First-principles data

We ran sX-LDA on SnGeS4 (I-4) (+1.5% biaxial strain in the (100) plane) and found that its calculated E_g is 2.76 eV.
We ran LDA on Pb2SnBr6 (No. 166) (under 2 GPa pressure) and found that its calculated E_g is 1.72 eV.
When Hf2Ta2CN3 (No. 47) is calculated with HSE06, the calculated E_g is 0.00 eV.
When Al6P5As (C222) (+2.4% uniaxial strain along [010]) is calculated with LAK, the calculated E_g is 2.19 eV.
We ran HSE06 on InBi (No. 129) (shear strain of +1.5% between the [100] and [001] directions) and found that its calculated E_g is 0.00 eV.
When InGaAl3Sb5 (No. 160) is calculated with r2SCAN+rVV10, the calculated E_g is 0.49 eV.
When ZrTiHf2O8 (No. 71) is calculated with HSE06, the calculated E_g is 4.19 eV.
When NaMgAsO4 (No. 82) (under 20 GPa pressure) is calculated with optB88-vdW, the calculated E_g is 3.18 eV.
We ran HSE06 on Sc2MoGa5 (No. 107) and found that its calculated E_g is 0.00 eV.
We ran PBEsol on RbAgMgCl4 (No. 107) and found that its calculated E_g is 2.38 eV.
We ran HSE06 on CaGeO3 perovskite (Pnma) and found that its calculated E_g is 3.92 eV.
When L11 PtCu (ε_biax = +4.5% in the (11-20) plane) is calculated with HSE06, the calculated E_g is 0.00 eV.
We ran LDA on CaLa2Se3 (No. 164) and found that its calculated E_g is 0.00 eV.
We ran r2SCAN0 on AlSiTe3 (C2/m) (+1% biaxial strain in the (001) plane) and found that its calculated E_g is 2.54 eV.
We ran HSE06 on LiLuC (No. 216) and found that its calculated E_g is 1.50 eV.
We ran HSE06+D3(BJ) on In3Ga5Se5S3 (No. 156) (under 4 GPa pressure) and found that its calculated E_g is 1.41 eV.
When NbTiC (No. 129) is calculated with WC, the calculated E_g is 0.00 eV.
We ran TM on Hf2SnTe3H6 (No. 8) and found that its calculated E_g is 0.00 eV.
We ran HSE12 on InGa2PAs2 (No. 44) and found that its calculated E_g is 1.43 eV.
When WPtRh (P4/nmm) is calculated with HSE06, the calculated E_g is 0.00 eV.
When SrIn2P2 (No. 166) is calculated with HSE06, the calculated E_g is 0.86 eV.
When RbCaCO3F (No. 187) (at the lattice parameters of RbSrCO3F) is calculated with LDA, the calculated E_g is 3.98 eV.
When Ca2SrWO6 (No. 12) is calculated with HSE06, the calculated E_g is 4.40 eV.
We ran HISS+SOC on ZnAl6SiN8 (No. 111) (at the lattice parameters of ZnGa6SiN8) and found that its calculated E_g is 4.37 eV.